DFT results

GGA-PBEsol predicts that CuNb3O8 (space group P1) has an elastic shear modulus of 41 GPa and a Young's modulus E of 114 GPa.

r²SCAN+rVV10, from the Fermi surface gives Li5Ir4F (space group P6_3/mmc) an average plasma frequency of 6.69 eV.